crystal & system & functional & remark & thermochemical threshold at 0 K [eV] \\
\hline
gas-phase dissociative electron attachment e⁻ + ZrCl2(NEt2) → ZrCl(NEt2) + Cl⁻ & - & B2GP-PLYP-D3(BJ)//ωB97X-D3(BJ) & not checked against measurements; a ground state's spin is unsure & 1.95 \\
gas-phase dissociative ionization e⁻ + Cu(CNMe) → Cu + CNMe⁺ + 2 e⁻ & CNMe: methyl isocyanide & B2GP-PLYP-D3(BJ)//ωB97X-D3(BJ) & not checked against measurements & 12.05 \\
the gas-phase dissociative ionization e⁻ + TiOCl → TiCl + O⁺ + 2 e⁻ & - & PBE0-D3(BJ)//ωB97X-D3(BJ) & not checked against measurements & 20.57 \\
gas-phase electron-impact dissociative ionization e + TeI₂ → TeI⁺ + I + 2e & - & PBE0-D3(BJ)//ωB97X-D3(BJ) & not checked against measurements & 9.95 \\
reaction TeBr₃(g) + e⁻ → TeBr₂⁺(g) + Br⁻(g) + e⁻ & - & B2GP-PLYP-D3(BJ)//ωB97X-D3(BJ) & not checked against measurements & 6.38 \\
gas-phase dissociative ionization e⁻ + LaCp2 → LaCp + Cp⁺ + 2 e⁻ & - & r2SCAN-D4//ωB97X-D3(BJ) & not checked against measurements; a ground state's spin is unsure & 12.26 \\
gas-phase dissociative electron attachment e⁻ + TiEtCl3 → TiEtCl2⁻ (rearranged) + Cl & - & r2SCAN-D4//ωB97X-D3(BJ) & not checked against measurements & 3.21 \\
gas-phase dissociative ionization e⁻ + allyl → CH2CHCH + H⁺ + 2 e⁻ & parent molecule: allyl radical & r2SCAN-D4//ωB97X-D3(BJ) & not checked against measurements & 18.09 \\
gas-phase ion-pair formation e⁻ + i-C4H10 → iPr⁺ + CH3⁻ + e⁻ & parent molecule: isobutane & B2GP-PLYP-D3(BJ)//ωB97X-D3(BJ) & not checked against measurements & 10.96 \\
MoSF₂ + F⁻ channel of DEA to gaseous MoSF₃ & - & PBE0-D3(BJ)//ωB97X-D3(BJ) & not checked against measurements & 1.31 \\
gas-phase dissociative ionization e⁻ + GeMe2F → GeMe2 + F⁺ + 2 e⁻ & - & ωB97M-V//ωB97X-D3(BJ) & not checked against measurements; a structure keeps a stray imaginary mode & 21.73 \\
gas-phase dissociative electron attachment e⁻ + TiCl4(SMe2) → TiCl3(SMe2)⁻ + Cl & - & ωB97M-V//ωB97X-D3(BJ) & not checked against measurements; far from the other functionals & 1.24 \\